Relaxed structures from a DFT study of these cases:
- As on Ga's site with added H near the interface of Al2O3 on As-terminated In0.5Ga0.5As(001)
- As on Ga's site near the interface of Al2O3 on As-terminated In0.5Ga0.5As(001)

They can include metastable forms and reference structures, such as a clean host or a free molecule. Learned potentials proposed many of the starting structures, and made any amorphous part.

A periodic cell (Al58As57Ga23H4In24O81, charge -2), relaxed in r2SCAN:
247
Lattice="11.849 0 0 0 11.7451 0 -0.5169 -0.4714 31.2563" pbc="T T T"
As 3.945 4.698 0.037
As 1.028 0.65 0.288
As 8.221 7.647 0.308
As 8.797 1.702 0.408
As 10.687 4.757 0.415
H 5.245 5.401 0.362
As 0.671 6.452 0.484
As 3.625 9.409 0.618
As 9.766 9.553 0.67
In 6.365 2.573 1.176
In 5.935 8.687 1.537
In 11.743 2.62 1.565
Ga 2.871 11.536 1.629
Ga 2.67 5.69 1.814
Ga 9.101 5.835 1.923
In 0.012 8.562 1.896
Ga 8.893 11.581 1.879
As 4.43 1.378 2.874
As 7.496 4.228 3.022
As 4.295 7.139 3.125
As 1.509 4.053 3.226
As 7.414 10.103 3.244
As 1.577 10.111 3.295
As 10.308 1.27 3.369
As 10.282 7.232 3.522
Ga 3.067 2.727 4.533
Ga 8.829 2.788 4.613
In 5.866 5.622 4.564
Ga 2.971 8.603 4.648
In 5.792 11.66 4.574
In 0.029 5.58 4.754
Ga 8.789 8.682 4.775
In 0.001 11.531 4.818
As 1.671 1.33 6.117
As 7.444 1.311 6.103
As 4.317 4.188 6.134
As 7.413 7.134 6.124
As 4.284 10.144 6.119
As 10.17 4.208 6.179
As 1.592 7.157 6.156
As 10.172 10.111 6.244
In -0.019 2.737 7.569
In 5.896 2.751 7.63
Ga 2.934 5.675 7.568
Ga 8.825 5.725 7.593
In -0.041 8.606 7.629
In 5.872 8.663 7.571
Ga 2.949 11.613 7.595
Ga 8.804 11.622 7.608
As 4.27 7.178 9.031
As 1.53 10.189 9.042
As 4.29 1.305 9.139
As 10.194 1.313 9.079
As 1.536 4.249 9.066
As 7.492 4.252 9.093
As 10.169 7.175 9.116
As 7.447 10.141 9.084
Ga 2.933 8.723 10.414
Ga 2.879 2.79 10.532
In 5.879 5.75 10.5
In -0.067 -0.131 10.569
In 5.903 -0.144 10.608
Ga 8.87 2.798 10.554
In -0.097 5.67 10.556
Ga 8.814 8.695 10.55
As 1.51 7.317 11.847
As 1.475 1.41 12.043
As 4.295 4.265 11.99
As 7.433 7.197 12.011
As 4.283 10.066 11.989
As 10.17 10.159 12.048
As 7.462 1.405 12.064
As 10.234 4.168 12.119
Ga 2.864 -0.17 13.309
As 2.608 5.608 13.328
Ga 8.748 5.655 13.413
Ga 8.833 -0.058 13.508
In -0.123 8.606 13.48
In 5.803 8.569 13.548
In 5.819 2.796 13.608
In -0.024 2.79 13.773
As 1.443 10.231 14.787
As 4.138 1.216 14.87
As 4.01 6.992 14.856
As 10.081 7.049 14.882
As 7.467 10.186 14.875
As 7.361 4.369 15.078
As 10.168 1.293 15.198
As 1.467 4.044 15.547
Ga 2.802 8.77 16.193
Ga 8.813 8.667 16.293
In 5.662 11.438 16.337
Ga 8.699 2.864 16.509
In 5.482 5.563 16.594
In 11.519 5.637 16.593
Ga 2.701 2.22 16.659
In -0.085 11.42 16.651
As 0.739 7.892 17.498
As 6.544 7.876 17.461
H 8.422 0.267 17.769
As 7.302 1.288 17.788
As 4.597 9.502 17.774
As 4.522 3.358 17.89
As 10.622 9.369 17.931
As 2.13 0.241 17.966
As 9.857 4.512 18.309
H 1.152 7.715 18.947
Al 2.915 3.987 19.45
O 1.317 4.701 19.736
O 9.588 -0.245 19.753
O 6.788 5.937 19.842
O -0.058 1.976 19.938
Al -0.249 3.766 19.861
Al 6.832 7.885 19.886
Al 8.537 5.741 20.012
Al 1.507 1.057 20.134
O 6.867 9.672 20.143
Al 7.428 1.756 20.213
O 4.541 0.427 20.295
O 8.682 7.526 20.418
Al 10.356 1.064 20.517
O 9.084 2.345 20.545
O 3.732 5.233 20.527
Al 8.293 10.687 20.515
Al 4.465 2.073 20.646
O 2.65 2.519 20.634
O 6.106 2.843 20.703
Al 5.612 10.9 20.692
Al 5.384 5.806 20.891
O 7.121 0.191 21.012
Al 2.043 5.903 21.019
O 5.366 7.58 21.072
O 1.042 -0.053 21.38
O 2.554 7.58 21.396
O 11.076 3.889 21.585
O 8.663 4.994 21.638
O 0.305 6.436 21.573
Al 9.763 8.281 21.682
O 11.458 8.934 21.862
O 9.045 9.907 21.907
Al 9.258 3.349 22.035
Al 4.062 8.379 22.012
O 4.668 10.099 22.026
O 10.423 0.774 22.297
O 4.355 2.744 22.42
O 6.152 5.18 22.405
Al 1.002 7.894 22.387
Al 0.546 10.44 22.428
Al 6.112 3.371 22.456
O 1.918 4.816 22.47
Al 0.112 5.031 22.609
O 7.729 2.593 22.685
Al 2.661 3.25 22.714
Al 7.834 5.942 22.952
O 9.215 7.205 23.007
O 1.848 9.436 23.045
Al 11.35 1.89 23.329
O 1.169 2.503 23.28
Al 9.623 10.898 23.265
Al 4.709 11.04 23.601
O 10.033 3.037 23.679
O 4.033 7.759 23.707
O 5.8 0.804 23.769
O 11.302 10.759 23.862
O 8.389 0.112 24.068
O 3.453 0.584 24.115
Al 7.36 1.561 24.088
O 1.17 7.309 24.064
O 7.009 7.14 24.186
O 6.038 3.185 24.305
O 11.339 5.226 24.277
O 8.221 4.898 24.416
O 6.052 10.081 24.385
Al 4.563 2 24.483
O 8.946 9.513 24.534
O 3.172 3.363 24.588
Al 8.706 7.789 24.625
Al 2.502 8.596 24.568
Al 5.325 7.211 24.773
O 3.675 10.022 24.843
Al 9.883 4.328 24.901
O -0.07 1.446 24.989
Al 7.618 10.53 25.007
Al 1.45 2.47 25.173
Al 6.616 4.601 25.174
O 5.079 5.506 25.291
Al 0.759 6.066 25.295
Al -0.214 -0.221 25.423
Al 2.933 -0.23 25.669
Al 3.532 4.675 25.81
O 7.73 1.674 25.919
O 2.436 5.987 25.889
O 9.438 7.049 25.978
Al 5.226 9.895 26.003
O 1.278 10.82 25.954
O 0.889 3.819 26.146
O 2.378 1.392 26.246
O 4.858 2.088 26.309
O 5.257 8.132 26.282
O 2.141 8.514 26.315
O 9.769 3.483 26.439
O 10.231 0.115 26.48
Al 9.388 1.708 26.645
O 7 10.293 26.628
O 6.779 4.088 26.814
O 0.212 6.776 26.814
O 4.344 11.204 26.846
Al 6.444 2.34 26.986
Al 10.529 7.598 27.21
O 11.061 9.308 27.242
O 3.301 3.937 27.449
Al 1.056 9.632 27.36
Al 3.356 2.122 27.541
Al 2.047 7.049 27.452
Al 1.05 3.771 27.91
Al 5.147 7.675 28.02
Al 10.516 10.868 27.987
O 3.746 6.628 28.18
Al 9.616 3.763 28.322
Al 7.573 10.091 28.305
O 9.247 2.009 28.385
Al 6.683 4.908 28.381
O 6.526 6.645 28.414
O 8.288 8.543 28.446
O 0.351 11.192 28.376
Al 4.652 -0.428 28.627
O 1.696 2.19 28.564
O 11.287 4.177 28.628
O 1.557 5.448 28.613
O 6.754 2.134 28.698
O 1.688 8.509 28.661
O 4.643 9.232 28.706
O 8.942 11.178 28.678
O 8.4 4.98 28.776
O 10.287 6.827 28.81
O 4.305 1.413 28.864
Al 3.504 5.043 28.988
O 6.433 11.267 29.04
O 5.255 4.237 29.117
Al 8.382 6.92 29.111
O 2.875 11.074 29.119
Al 1.459 0.513 29.349
Al 7.923 0.859 29.336
Al -0.163 5.789 29.356
Al 3.013 9.32 29.558
Al 5.322 2.545 29.835
H 9.594 9.394 30.494

A periodic cell (Al58As57Ga23H4In24O81, charge -1, net moment 1 μB), relaxed in r2SCAN:
247
Lattice="11.849 0 0 0 11.7451 0 -0.5169 -0.4714 31.2563" pbc="T T T"
As 4.06 4.768 0.134
As 0.987 0.71 0.261
H 5.267 5.664 0.345
As 8.186 7.693 0.281
As 8.433 1.848 0.379
As 10.683 4.788 0.409
As 0.682 6.48 0.483
As 3.566 9.388 0.623
As 9.719 9.615 0.641
In 5.986 2.76 1.306
In 5.89 8.722 1.54
In -0.016 2.717 1.591
Ga 2.772 11.506 1.615
Ga 8.767 11.647 1.804
Ga 2.67 5.758 1.867
Ga 9.06 5.878 1.888
In 11.798 8.584 1.889
As 4.287 1.36 2.917
As 7.427 4.302 3.012
As 10.243 1.326 3.237
As 4.273 7.195 3.164
As 7.372 10.147 3.22
As 1.506 4.126 3.264
As 1.505 10.126 3.298
As 10.223 7.257 3.507
In 5.76 -0.059 4.58
Ga 2.997 2.751 4.591
Ga 8.775 2.813 4.557
In 5.828 5.671 4.606
Ga 2.919 8.646 4.665
In -0.028 5.633 4.768
Ga 8.749 8.726 4.764
In 11.759 11.591 4.753
As 1.582 1.349 6.108
As 7.412 1.352 6.079
As 4.28 4.213 6.144
As 10.114 4.222 6.144
As 7.38 7.186 6.129
As 4.239 10.182 6.116
As 1.55 7.191 6.16
As 10.132 10.158 6.218
Ga 2.892 -0.101 7.588
Ga 8.764 -0.092 7.597
In -0.078 2.774 7.574
In 5.868 2.779 7.634
Ga 2.893 5.703 7.576
Ga 8.783 5.747 7.581
In -0.083 8.653 7.622
In 5.827 8.701 7.58
As 4.234 7.201 9.026
As 1.493 10.217 9.038
As 4.252 1.327 9.118
As 10.152 1.335 9.072
As 1.496 4.275 9.059
As 7.46 4.279 9.089
As 10.135 7.199 9.091
As 7.414 10.174 9.074
Ga 2.895 8.745 10.41
Ga 2.847 2.811 10.522
In 5.842 5.773 10.502
Ga 8.78 8.714 10.538
In -0.104 -0.105 10.567
In 5.865 -0.118 10.604
Ga 8.837 2.821 10.552
In -0.13 5.705 10.552
As 1.481 7.339 11.843
As 1.453 1.425 12.031
As 4.267 4.275 11.985
As 7.409 7.214 12.001
As 4.258 10.079 11.977
As 10.142 10.171 12.034
As 7.434 1.423 12.054
As 10.21 4.188 12.105
Ga 2.842 -0.158 13.3
As 2.578 5.617 13.329
Ga 8.727 5.669 13.406
Ga 8.806 -0.048 13.497
In -0.149 8.625 13.477
In 5.779 8.583 13.542
In 5.798 2.811 13.606
In -0.043 2.806 13.76
As 3.994 6.998 14.848
As 1.43 10.241 14.779
As 4.126 1.219 14.857
As 10.065 7.057 14.874
As 7.449 10.192 14.866
As 7.351 4.377 15.071
As 10.156 1.298 15.178
As 1.462 4.054 15.526
Ga 2.79 8.778 16.188
Ga 8.796 8.672 16.285
In 5.648 11.444 16.334
Ga 8.694 2.864 16.496
Ga 2.698 2.231 16.644
In 5.47 5.567 16.586
In 11.515 5.646 16.579
In -0.096 11.429 16.644
As 0.73 7.899 17.488
As 6.535 7.873 17.454
H 8.426 0.258 17.745
As 7.306 1.281 17.776
As 4.592 9.503 17.769
As 2.13 0.248 17.946
As 4.53 3.35 17.871
As 10.611 9.374 17.919
As 9.878 4.49 18.296
H 1.139 7.717 18.937
Al 2.936 3.964 19.448
O 9.597 -0.261 19.743
O 1.338 4.677 19.738
O 6.806 5.911 19.83
O -0.038 1.954 19.94
Al -0.229 3.744 19.857
Al 6.848 7.86 19.877
Al 8.556 5.715 19.997
Al 1.527 1.035 20.129
O 6.883 9.646 20.135
Al 7.446 1.734 20.202
O 4.548 0.398 20.289
O 8.7 7.499 20.408
Al 10.373 1.043 20.508
O 9.104 2.324 20.535
O 3.754 5.201 20.533
Al 8.307 10.663 20.504
O 2.673 2.499 20.648
Al 4.484 2.041 20.651
O 6.118 2.818 20.697
Al 5.625 10.872 20.677
Al 5.407 5.778 20.885
O 7.133 0.168 20.998
Al 2.066 5.872 21.024
O 5.389 7.551 21.069
O 1.072 -0.081 21.371
O 2.575 7.548 21.4
O 11.097 3.864 21.585
O 8.684 4.967 21.623
O 0.328 6.406 21.584
Al 9.787 8.253 21.668
O 11.483 8.906 21.859
O 9.068 9.878 21.891
Al 9.284 3.327 22.025
Al 4.084 8.349 22.007
O 4.689 10.07 22.017
O 10.445 0.745 22.289
O 4.381 2.701 22.432
Al 6.137 3.345 22.449
O 6.178 5.153 22.402
Al 1.024 7.863 22.392
Al 0.578 10.41 22.416
O 1.941 4.78 22.474
Al 0.137 4.998 22.613
O 7.753 2.566 22.671
Al 2.677 3.208 22.697
Al 7.863 5.916 22.936
O 9.241 7.174 22.995
O 1.875 9.406 23.045
Al 9.659 10.869 23.241
Al 11.371 1.857 23.328
O 1.192 2.461 23.283
Al 4.737 11.006 23.59
O 10.056 3.008 23.676
O 4.058 7.733 23.706
O 5.832 0.768 23.76
O 11.334 10.733 23.85
O 8.418 0.067 24.048
O 3.479 0.548 24.109
Al 7.399 1.52 24.06
O 1.193 7.286 24.077
O 7.04 7.102 24.197
O 6.064 3.159 24.301
O 11.377 5.189 24.289
O 8.252 4.87 24.401
O 6.08 10.038 24.373
Al 4.589 1.967 24.453
O 8.984 9.471 24.527
O 3.192 3.324 24.587
Al 8.747 7.748 24.62
Al 2.532 8.568 24.564
Al 5.352 7.19 24.771
O 3.706 9.99 24.841
Al 9.907 4.303 24.894
O -0.057 1.418 24.997
Al 7.651 10.484 24.983
Al 6.637 4.594 25.143
Al 1.48 2.43 25.174
O 5.095 5.485 25.276
Al 0.785 6.046 25.305
Al -0.185 -0.257 25.413
Al 2.962 -0.267 25.663
Al 3.561 4.638 25.796
O 7.791 1.657 25.882
O 2.459 5.943 25.908
O 1.305 10.778 25.947
O 9.493 7.002 25.965
Al 5.258 9.866 25.991
O 0.929 3.765 26.17
O 2.404 1.347 26.253
O 4.891 2.027 26.286
O 5.281 8.104 26.29
O 2.178 8.473 26.316
O 9.802 3.46 26.438
O 10.263 0.071 26.482
Al 9.443 1.678 26.622
O 7.039 10.269 26.611
O 6.791 4.074 26.788
Al 6.486 2.319 26.907
O 0.251 6.728 26.852
O 4.367 11.157 26.853
Al 10.558 7.561 27.217
O 11.096 9.269 27.248
O 3.39 3.892 27.441
Al 1.089 9.589 27.35
Al 3.412 2.076 27.527
Al 2.09 7.011 27.457
Al 1.068 3.715 27.926
Al 5.171 7.644 28.026
Al 10.558 10.832 27.987
O 3.782 6.579 28.209
Al 9.643 3.731 28.305
Al 7.617 10.055 28.282
O 9.297 1.966 28.374
Al 6.711 4.878 28.36
O 6.553 6.613 28.412
O 8.333 8.505 28.409
O 0.394 11.152 28.377
O 6.81 2.091 28.611
O 1.757 2.159 28.577
O 11.311 4.137 28.639
O 1.614 5.366 28.648
Al 4.689 11.264 28.626
O 1.721 8.471 28.66
O 4.667 9.195 28.732
O 8.986 11.139 28.701
O 8.424 4.942 28.768
O 10.308 6.788 28.815
O 4.361 1.374 28.871
Al 3.547 4.968 28.971
O 6.476 11.226 29.02
Al 8.406 6.89 29.099
O 2.912 11.051 29.139
O 5.316 4.181 29.151
Al 1.494 0.483 29.341
Al 7.962 0.829 29.287
Al -0.133 5.753 29.349
Al 3.03 9.293 29.564
Al 5.452 2.466 29.776
H 9.582 9.401 30.465

A periodic cell (Al58As57Ga23H4In24O81), relaxed in r2SCAN:
247
Lattice="11.849 0 0 0 11.7451 0 -0.5169 -0.4714 31.2563" pbc="T T T"
As 0.952 0.755 0.233
As 7.954 2.085 0.232
As 4.153 4.729 0.201
As 8.139 7.752 0.262
As 10.681 4.862 0.403
H 5.261 5.756 0.376
As 0.702 6.529 0.487
As 3.499 9.376 0.638
As 9.625 9.716 0.633
In -0.013 2.782 1.566
In 5.824 8.741 1.555
Ga 2.682 11.493 1.603
Ga 8.548 0.025 1.739
In 5.748 2.97 1.678
Ga 2.654 5.743 1.902
Ga 9.037 5.961 1.864
In 11.725 8.637 1.877
As 4.142 1.331 3.012
As 10.113 1.406 3.105
As 7.42 4.437 3.112
As 4.22 7.216 3.186
As 7.288 10.194 3.211
As 1.455 4.143 3.3
As 1.427 10.158 3.303
As 10.177 7.31 3.512
In 5.698 -0.049 4.638
Ga 8.725 2.851 4.575
Ga 2.89 2.752 4.673
In 5.757 5.745 4.695
Ga 2.845 8.67 4.675
In 11.621 11.646 4.668
In 11.761 5.674 4.779
Ga 8.697 8.777 4.766
As 1.457 1.329 6.12
As 7.366 1.383 6.088
As 4.163 10.19 6.141
As 4.219 4.222 6.17
As 10.067 4.247 6.152
As 1.497 7.215 6.172
As 7.341 7.246 6.162
As 10.08 10.204 6.21
Ga 2.797 -0.112 7.617
Ga 8.714 -0.065 7.613
In 11.709 2.796 7.602
Ga 2.84 5.723 7.594
Ga 8.731 5.766 7.601
In 5.773 8.74 7.619
In 11.713 8.688 7.626
In 5.818 2.794 7.662
As 4.196 7.204 9.036
As 4.181 1.336 9.113
As 10.107 1.349 9.086
As 1.447 4.294 9.062
As 7.411 4.294 9.107
As 10.099 7.213 9.092
As 1.444 10.187 9.098
As 7.374 10.202 9.089
Ga 2.802 2.838 10.532
In 5.803 5.796 10.531
Ga 2.868 8.699 10.47
Ga 8.742 8.722 10.546
In -0.147 -0.087 10.593
In 5.797 -0.108 10.607
Ga 8.795 2.83 10.567
In 11.666 5.7 10.564
As 1.455 7.259 11.919
As 1.435 1.441 12.036
As 7.379 1.43 12.031
As 4.202 4.318 12.01
As 7.383 7.227 12.016
As 4.229 10.067 11.993
As 10.105 10.167 12.028
As 10.172 4.195 12.118
Ga 2.827 -0.147 13.303
As 2.553 5.607 13.409
Ga 8.713 5.692 13.431
Ga 8.731 -0.068 13.486
In -0.177 8.649 13.505
In 5.808 2.856 13.6
In 5.752 8.58 13.576
In -0.091 2.784 13.755
As 4.175 1.222 14.813
As 1.417 10.27 14.779
As 3.969 7.012 14.882
As 10.056 7.085 14.89
As 7.42 10.175 14.869
As 10.079 1.247 15.115
As 7.36 4.395 15.08
As 0.744 3.411 16.147
Ga 2.797 8.843 16.207
Ga 8.801 8.705 16.309
In 5.677 11.479 16.342
Ga 8.749 2.896 16.506
In -0.083 -0.232 16.64
Ga 2.841 2.275 16.593
In 5.512 5.615 16.605
In -0.241 5.76 16.558
As 6.547 7.917 17.464
As 0.759 7.994 17.517
H 8.447 0.276 17.737
As 7.337 1.308 17.772
As 4.591 9.561 17.781
As 2.2 0.272 17.903
As 4.591 3.405 17.866
As 10.629 9.444 17.93
As 9.906 4.568 18.269
H 1.154 7.761 18.961
Al 2.968 3.967 19.442
O 9.616 -0.259 19.738
O 1.371 4.679 19.738
Al -0.207 3.744 19.812
O 6.817 5.916 19.832
O -0.004 1.949 19.919
Al 6.868 7.859 19.886
Al 8.569 5.713 19.98
Al 1.564 1.028 20.095
O 6.905 9.645 20.138
Al 7.475 1.734 20.198
O 4.569 0.391 20.288
O 8.714 7.497 20.412
Al 10.408 1.042 20.492
O 9.138 2.321 20.521
O 3.783 5.189 20.548
Al 8.332 10.659 20.501
O 2.714 2.499 20.645
Al 4.511 2.025 20.673
O 6.136 2.812 20.702
Al 5.651 10.869 20.675
Al 5.429 5.778 20.896
O 7.159 0.167 20.997
Al 2.091 5.858 21.031
O 5.411 7.55 21.082
O 1.116 -0.093 21.338
O 2.6 7.534 21.407
O 11.131 3.855 21.562
O 8.712 4.961 21.608
O 0.355 6.396 21.603
Al 9.82 8.241 21.657
O -0.329 8.899 21.855
O 9.102 9.865 21.879
Al 9.329 3.329 22.003
Al 4.102 8.349 22.01
O 4.717 10.065 22.018
O 10.486 0.731 22.276
Al 6.174 3.341 22.449
O 6.212 5.149 22.411
Al 1.053 7.853 22.4
Al 0.631 10.403 22.391
O 4.411 2.679 22.454
O 1.966 4.763 22.481
Al 0.164 4.975 22.61
O 7.793 2.564 22.652
Al 2.7 3.191 22.69
Al 7.908 5.908 22.92
O 9.279 7.161 22.991
O 1.921 9.399 23.039
Al 9.719 10.852 23.213
Al 11.405 1.84 23.325
O 1.23 2.427 23.292
Al 4.778 10.992 23.586
O 5.878 0.755 23.741
O 10.099 3.003 23.662
O 4.087 7.73 23.712
O 11.389 10.725 23.833
O 8.46 0.023 24.014
Al 7.463 1.482 24.007
O 3.52 0.527 24.112
O 1.221 7.297 24.098
O 7.08 7.07 24.224
O 6.099 3.16 24.303
O 11.432 5.169 24.303
Al 4.623 1.955 24.418
O 8.301 4.861 24.382
O 6.12 10.016 24.369
O 9.042 9.438 24.529
O 3.216 3.301 24.593
Al 8.802 7.717 24.624
Al 2.569 8.568 24.566
Al 5.383 7.191 24.774
Al 9.947 4.294 24.885
O 3.752 9.977 24.85
O -0.038 1.404 25.008
Al 7.703 10.448 24.961
Al 6.667 4.631 25.098
Al 1.522 2.4 25.187
O 5.108 5.486 25.26
Al 0.815 6.057 25.316
Al -0.141 -0.282 25.401
Al 3.007 -0.287 25.668
O 7.888 1.668 25.802
Al 3.597 4.614 25.789
O 2.481 5.907 25.932
O 1.346 10.746 25.942
O 9.562 6.966 25.963
Al 5.306 9.852 25.99
O 0.979 3.706 26.216
O 2.445 1.314 26.274
O 4.93 1.976 26.251
O 5.319 8.093 26.309
O 2.231 8.442 26.325
O 9.855 3.455 26.436
O 10.309 0.036 26.483
Al 9.519 1.665 26.591
O 7.097 10.257 26.598
O 6.813 4.094 26.746
Al 6.545 2.331 26.754
O 0.299 6.695 26.901
O 4.406 11.121 26.874
Al 10.594 7.54 27.235
O 11.144 9.242 27.265
Al 1.135 9.556 27.346
O 3.505 3.857 27.438
Al 3.495 2.038 27.524
Al 2.146 6.98 27.468
Al 1.102 3.661 27.959
Al 5.208 7.618 28.042
Al 10.616 10.815 27.988
O 3.835 6.528 28.245
Al 9.69 3.709 28.285
Al 6.755 4.846 28.34
Al 7.678 10.02 28.262
O 9.373 1.934 28.363
O 6.891 2.021 28.42
O 6.59 6.581 28.424
O 8.394 8.469 28.38
O 0.453 11.126 28.382
O 1.842 2.134 28.605
Al 4.744 11.223 28.64
O 11.35 4.105 28.667
O 1.685 5.288 28.694
O 1.77 8.441 28.665
O 9.041 11.115 28.719
O 8.463 4.909 28.758
O 10.341 6.757 28.831
O 4.703 9.159 28.772
O 4.444 1.342 28.896
Al 3.615 4.891 28.963
O 6.537 11.178 29.014
Al 8.441 6.859 29.091
Al 7.996 0.811 29.199
O 5.419 4.097 29.205
O 2.967 11.036 29.174
Al 1.547 0.463 29.341
Al -0.085 5.73 29.341
Al 3.06 9.274 29.579
Al 5.663 2.356 29.693
H 9.532 9.438 30.459

A periodic cell (Al58As57Ga23H4In24O81), relaxed in r2SCAN:
247
Lattice="11.849 0 0 0 11.7451 0 -0.5169 -0.4714 31.2563" pbc="T T T"
As 0.942 0.749 0.229
As 7.947 2.081 0.235
As 4.151 4.725 0.201
As 8.131 7.75 0.259
As 10.675 4.859 0.402
H 5.262 5.748 0.377
As 0.695 6.528 0.486
As 3.488 9.371 0.639
As 9.617 9.713 0.632
In -0.024 2.776 1.563
In 5.813 8.734 1.555
Ga 2.67 11.489 1.604
Ga 8.541 0.021 1.738
In 5.739 2.963 1.683
Ga 2.649 5.744 1.896
Ga 9.028 5.957 1.861
In 11.713 8.632 1.879
As 4.13 1.324 3.012
As 10.105 1.401 3.104
As 7.411 4.433 3.111
As 4.212 7.21 3.187
As 7.278 10.189 3.204
As 1.45 4.141 3.286
As 1.417 10.152 3.304
As 10.164 7.304 3.513
In 5.686 -0.062 4.635
Ga 8.714 2.845 4.573
Ga 2.879 2.756 4.666
In 5.748 5.739 4.697
Ga 2.835 8.664 4.676
In 11.61 11.639 4.668
In 11.759 5.666 4.768
Ga 8.679 8.774 4.763
As 1.446 1.335 6.107
As 7.352 1.374 6.08
As 10.065 4.244 6.14
As 4.159 10.176 6.141
As 4.204 4.221 6.169
As 1.482 7.21 6.169
As 7.324 7.249 6.165
As 10.061 10.2 6.206
Ga 2.798 -0.099 7.591
Ga 8.692 -0.074 7.614
In 11.688 2.783 7.6
Ga 2.834 5.732 7.595
Ga 8.74 5.777 7.581
In 5.749 8.722 7.645
In 11.691 8.679 7.619
In 5.801 2.785 7.652
As 1.433 4.284 9.048
As 1.415 10.222 9.045
As 4.177 1.323 9.11
As 10.084 1.336 9.088
As 7.433 4.279 9.058
As 4.167 7.194 9.069
As 10.085 7.217 9.104
As 7.358 10.196 9.102
Ga 2.782 8.739 10.445
Ga 2.746 2.793 10.513
In 5.815 5.721 10.502
In -0.175 -0.11 10.587
In 5.777 -0.123 10.63
Ga 8.769 2.823 10.559
In 11.63 5.65 10.552
Ga 8.711 8.712 10.575
As 1.337 7.302 11.888
As 1.383 1.421 12.033
As 4.213 4.204 11.981
As 7.322 7.232 12.025
As 4.199 10.056 12.006
As 7.37 1.428 12.052
As 10.127 4.181 12.117
As 10.096 10.16 12.062
As 3.531 6.51 12.637
Ga 2.813 -0.136 13.293
Ga 8.685 5.717 13.405
Ga 8.79 -0.001 13.507
In -0.212 8.649 13.581
In 5.789 2.813 13.655
In 5.776 8.649 13.665
In -0.05 2.871 13.758
As 1.407 10.283 14.803
As 4.09 1.243 14.855
As 10.003 7.073 14.924
As 7.449 10.28 14.916
As 3.979 7.062 14.977
As 7.344 4.408 15.078
As 10.156 1.35 15.164
As 1.555 4.286 15.253
Ga 8.78 8.733 16.319
Ga 2.758 8.865 16.267
In 5.612 -0.236 16.377
Ga 2.63 2.444 16.505
Ga 8.707 2.902 16.5
In 11.572 5.649 16.521
In 5.514 5.591 16.643
In -0.116 11.488 16.657
As 0.708 7.927 17.504
As 6.53 7.92 17.48
H 8.424 0.291 17.737
As 7.314 1.324 17.779
As 4.521 3.378 17.811
As 4.599 9.557 17.83
As 2.127 0.438 17.857
As 10.609 9.424 17.941
As 9.94 4.499 18.273
H 1.107 7.728 18.954
Al 2.974 3.954 19.45
O 9.606 -0.249 19.742
O 1.376 4.668 19.75
O 6.845 5.897 19.821
Al -0.196 3.744 19.863
Al 6.886 7.848 19.888
O -0.012 1.957 19.962
Al 8.598 5.705 19.977
Al 1.557 1.042 20.108
O 6.916 9.631 20.15
Al 7.468 1.737 20.203
O 4.544 0.377 20.301
O 8.738 7.485 20.401
Al 10.397 1.043 20.506
O 9.132 2.326 20.532
O 3.795 5.177 20.548
Al 8.328 10.661 20.506
Al 4.503 2.006 20.698
O 2.712 2.5 20.674
O 6.119 2.81 20.701
Al 5.636 10.849 20.652
Al 5.449 5.757 20.881
O 7.141 0.164 20.981
Al 2.105 5.852 21.038
O 5.431 7.528 21.08
O 1.124 -0.108 21.328
O 2.613 7.527 21.41
O 11.13 3.864 21.593
O 8.72 4.957 21.606
O 0.366 6.393 21.603
Al 9.829 8.239 21.654
O -0.322 8.894 21.855
O 9.11 9.863 21.878
Al 9.324 3.325 22.02
Al 4.123 8.329 22.009
O 4.723 10.048 22.015
O 10.487 0.73 22.285
O 6.221 5.139 22.406
Al 1.063 7.85 22.401
Al 0.636 10.398 22.393
O 4.413 2.667 22.47
Al 6.17 3.334 22.455
O 1.975 4.761 22.49
Al 0.175 4.985 22.628
O 7.786 2.555 22.651
Al 2.7 3.184 22.699
Al 7.91 5.904 22.919
O 9.28 7.159 22.986
O 1.92 9.393 23.046
Al 9.722 10.846 23.218
Al 11.402 1.839 23.338
O 1.227 2.424 23.299
Al 4.782 10.982 23.583
O 5.88 0.746 23.748
O 10.09 2.994 23.678
O 4.095 7.721 23.713
O 11.393 10.723 23.834
O 8.46 0.018 24.013
Al 7.464 1.477 24.013
O 3.521 0.518 24.111
O 1.228 7.283 24.096
O 7.084 7.066 24.222
O 6.102 3.153 24.308
O 11.433 5.165 24.314
Al 4.625 1.946 24.423
O 8.303 4.857 24.381
O 6.123 10.005 24.368
O 9.046 9.434 24.528
O 3.217 3.295 24.599
Al 8.805 7.712 24.622
Al 2.575 8.559 24.567
Al 5.389 7.185 24.778
O 3.757 9.969 24.85
Al 9.947 4.293 24.897
O -0.037 1.401 25.018
Al 7.705 10.442 24.96
Al 6.671 4.624 25.103
Al 1.524 2.396 25.195
O 5.112 5.48 25.262
Al 0.82 6.05 25.325
Al -0.139 -0.287 25.406
Al 3.01 -0.294 25.668
O 7.891 1.663 25.805
Al 3.601 4.609 25.794
O 2.487 5.903 25.938
O 1.349 10.74 25.942
O 9.567 6.959 25.958
Al 5.309 9.847 25.99
O 0.982 3.705 26.22
O 2.449 1.307 26.276
O 4.932 1.97 26.255
O 5.323 8.087 26.312
O 2.233 8.436 26.325
O 9.855 3.452 26.445
O 10.309 0.031 26.485
Al 9.521 1.661 26.597
O 7.099 10.254 26.597
Al 6.548 2.324 26.759
O 6.817 4.088 26.75
O 0.301 6.691 26.906
O 4.408 11.114 26.875
Al 10.594 7.535 27.235
O 11.144 9.237 27.263
Al 1.137 9.55 27.346
O 3.507 3.851 27.442
Al 3.497 2.032 27.528
Al 2.15 6.976 27.474
Al 1.105 3.658 27.964
Al 5.21 7.614 28.045
Al 10.617 10.809 27.99
O 3.838 6.523 28.249
Al 9.692 3.703 28.296
Al 6.757 4.84 28.344
Al 7.68 10.015 28.261
O 9.376 1.928 28.369
O 6.894 2.014 28.424
O 6.592 6.575 28.424
O 8.396 8.462 28.374
O 0.456 11.12 28.38
O 1.844 2.128 28.606
Al 4.745 11.216 28.641
O 11.354 4.101 28.672
O 1.687 5.286 28.696
O 1.771 8.436 28.665
O 9.042 11.109 28.721
O 8.464 4.905 28.762
O 10.341 6.753 28.83
O 4.702 9.154 28.775
O 4.446 1.335 28.898
Al 3.619 4.886 28.968
O 6.538 11.17 29.015
Al 8.441 6.856 29.092
Al 7.998 0.804 29.205
O 5.421 4.09 29.207
O 2.968 11.032 29.174
Al 1.547 0.457 29.342
Al -0.084 5.729 29.341
Al 3.059 9.27 29.582
Al 5.665 2.349 29.697
H 9.527 9.433 30.458
